Calculated properties

At the DFT-HSE06 level, P at the N position (PN) (site 6 of 6) in hafnium zirconium niobium nitride (HfZr₄NbN₆) [P3m1] (1 in 18) shows a density of states within about 0.4 eV of the Fermi level of 0.274 states/eV per atom.

According to HISS, ordered MgSe₀.₅Te₀.₅(11-20) surface [P3m1] (8.8 Å film) (remark: doubtful: it includes the strain energy of another functional's geometry) has a surface energy of 0.4 J/m².

According to DFT-r2SCAN, CaAuInGa intermetallic [C2/m] has a shortest distance between two atoms of 2.683 Å.

According to DFT-PBEsol, a neutral Pd vacancy defect (VPd) (site 1 of 3) in Ba₂SrPd₉ intermetallic [C2/m] (36-atom cell) (remark: doubtful: it relaxed to a cell whose proportions differ from the given one's by over 8%) has a density of states within about 0.4 eV of the Fermi level of 0.686 states/eV per atom.

According to PET-MAD-S 1.6 (machine-learned potential), Cu8In [I4/mmm] has an elastic constant C44 of 76.81 GPa, a Poisson's ratio (Hill average) of 0.324, a longitudinal speed of sound in a polycrystal of 4.516 km/s, a transverse speed of sound in a polycrystal of 2.305 km/s and an elastic Debye temperature of 330.9 K.

At the DFT (LDA) level, TiAl₈ intermetallic [I4/mmm] shows a volume of 16 Å³ per atom.

According to HISS, the (010) surface of Zr₂Co₂Al intermetallic [Immm] (13.0 Å film) has a work function of 3.8 eV.

At the DFT-r2SCAN level, Cs2AgAuF6 [I4/mmm] shows a mean electron mass of 0.63 electron masses.

According to r²SCAN+rVV10, neutral C at an interstitial site (Cᵢ) in Bi1 Ge1 Se2 Y4 [P2/m] (32-atom cell, from the pure elements) has a defect formation energy of 2.3 eV.

At the DFT (LDA) level, the (10-11) surface of barium nitride (Ba₂N) [R-3m] (6.7 Å film) (remark: doubtful: it includes the strain energy of another functional's geometry) shows a surface energy of 0.3 J/m².

According to DFT-PBEsol, the (010) surface of RbVO3 [Pbcm] (17.0 Å film) has an electron affinity of 3.4 eV.

According to HISS, Pb3SnSe2Te2 [Cm] has a theoretical smallest direct gap of 0.947 eV.

At the DFT-HSE06 level, S at the Te position (STe) (next to 1 Ge and 2 Sb) in a sheet of Ge1 Sb1 Te3 (8.33% S) (remark: doubtful) shows a work function of 5.2 eV.

According to DFT-r2SCAN, a neutral F vacancy defect (VF) in Ba2 Br1 F2 I1 [P4mm] (24-atom cell) has a mean outward shift of the defect site's first shell of neighbours of 0.039 Å and a largest shift of a host atom of 0.064 Å.

At the DFT-r2SCAN level, Co4PdNi [Amm2] shows a net moment of 1.4 μB per atom.

At the SevenNet-l3i5 (machine-learned potential) level, Hf2TiVN4 [R-3m] (remark: without LO-TO splitting) shows a top optical phonon of 591 cm⁻¹.

At the DFT-r2SCAN level, Sn at the Bi position (SnBi) (site 1 of 2) in bismuth indium telluride (Bi₃InTe₆) [Cmc2₁] (1 in 12) shows a theoretical widest gap near the Fermi level of 0.417 eV and a theoretical gap between filled and empty levels of 0.000 eV.

At the rigid-ion Morse (force field) level, ordered Mg₀.₇₅Zn₀.₂₅O(010) surface [Cm] (6.6 Å film) shows a surface energy of 1.3 J/m².

At the r²SCAN+D3(BJ) level, neutral C at an interstitial site (Cᵢ) in copper bismuth oxide (Cu₇BiO₁₂) [Im-3] (40-atom cell, from the pure elements) shows a defect formation energy of -0.6 eV.

According to DFT-HSE06, ordered GaP₀.₂₅Sb₀.₇₅ [P-43m] has a theoretical band gap of 0.6 eV.

According to vdW-DF-cx, monoclinic Li₂ZrO₃ [C2/c] has a volume of 10 Å³ per atom.

At the r²SCAN+D3(BJ) level, a neutral Zn vacancy defect (VZn) (site 5 of 5) in ordered Cd₀.₃₇₅Zn₀.₆₂₅Se [Pmm2] (32-atom cell) (remark: doubtful: the moment doesn't fit the electron count, so bands are partly filled on this k-mesh) shows a net spin moment of the cell of 1.037 μB and a largest spin moment on one atom of 0.215 μB.

At the rev-vdW-DF2 level, Hf substituting for Ti in TiV5W2 [I4/mmm] (1 in 4) shows a density of states within about 0.4 eV of the Fermi level of 1.414 states/eV per atom.

At the PET-OMat-S (machine-learned potential) level, Ag1 Cu3 Hg2 S8 Si2 [P1] shows a volume of 20 Å³ per atom.